DFT results

Fe4Si3Zr5 in C2 / PBEsol / electronic DOS in a window of about ±0.4 eV centered on the Fermi energy 0.795 states/eV per atom
Bi2SbSc6Te3 in C2/m, (001) plane strained biaxially by -4.5% / r2SCAN / electronic DOS in a window of about ±0.4 eV centered on the Fermi energy 0.517 states/eV per atom / elastic strain energy 34.16 meV per atom / average in-plane stress (σxx + σyy)/2 (tensile > 0) -4.801 GPa